vdW-DF3-opt2 run on CsTa2RuTe2Se (space group P21/m) finished: magnetic moment per atom = 0.00 μB/atom
r2SCAN+rVV10 run on Ti2Te (space group P4/nmm) finished: magnetic moment per atom = 0.00 μB/atom
DFT (r2SCAN) run on Ca3Zr4TaN8 (space group R-3m) finished: magnetic moment per atom = 0.00 μB/atom
r2SCAN+rVV10 run on Mn3VS4 (space group Pm-3m) finished: magnetic moment per atom = 0.00 μB/atom
r2SCAN+rVV10 run on K2Ag2ThSe4 (space group C2/m) finished: magnetic moment per atom = 0.00 μB/atom
DFT (r2SCAN) run on Al3Ge2As3 (space group R3m) finished: magnetic moment per atom = 0.00 μB/atom
DFT (r2SCAN) run on PrNi2 (space group Fd-3m) (remark: 4f moments left out) finished: magnetic moment per atom = 0.00 μB/atom
r2SCAN+rVV10 run on BaCdGeS4 (space group Fdd2) finished: magnetic moment per atom = 0.00 μB/atom
r2SCAN+U run on Cu3HfTa3O11 (space group Cc) finished: magnetic moment per atom = 0.00 μB/atom
DFT (PBEsol) run on BaLaSe2 (space group R-3m) finished: magnetic moment per atom = 0.00 μB/atom
DFT (r2SCAN) run on Au4Cd3Zn (space group P4/mmm) finished: magnetic moment per atom = 0.00 μB/atom
DFT (r2SCAN) run on YTiRuO6 (space group P1) finished: magnetic moment per atom = 0.00 μB/atom